According to LAK on r2SCAN geometries, a Zn atom (bonded to 5 O; 3.88 Å from the defect) at an O vacancy holding two H (charge +2; as one H on metal and a hydroxyl; the missing O was bonded to 2 In and 1 Ga; nearest metals Ga at 1.8 Å, In at 2.1 Å, In at 3.0 Å, Ga at 3.7 Å and Ga at 3.7 Å) in a-InGaZnO4 (remark: such values missed their lab check; a learned potential made the glass) has a C_Q(⁶⁷Zn) of 15.3 MHz.

At the HSE06 on r2SCAN geometries level, a Zn atom (bonded to 4 O; 2.87 Å from the defect) at an O vacancy holding two H (charge +2; as one H on metal and a hydroxyl; the missing O was bonded to 1 Ga and 2 Zn; nearest metals Ga at 1.8 Å, Zn at 1.9 Å, Zn at 2.9 Å, Ga at 3.3 Å and Zn at 3.4 Å) in amorphous mixed oxide of indium, gallium and zinc in the atomic proportions 1:1:4 (remark: such values missed their lab check; a learned potential made the glass; the sign means little, as η is near 1) shows a C_Q(⁶⁷Zn) of 37.1 MHz.

According to DFT (r2SCAN), a Zn atom (neighbours O at 1.93, 1.96, 2.03 and 2.06 Å; nearest metal Zn at 2.97 Å; 2.26 Å from the defect) at an O vacancy (charge +2; the missing O was bonded to 1 In, 1 Ga and 1 Zn; nearest metals Zn at 2.3 Å, Ga at 2.7 Å, In at 3.0 Å, In at 3.1 Å and Ga at 3.4 Å) in amorphous In-Ga-Zn oxide (In:Ga:Zn = 2:1:2) (remark: such values missed their lab check; a learned potential made the glass) has a C_Q(⁶⁷Zn) of -20.6 MHz and an electric field gradient asymmetry parameter of 0.47.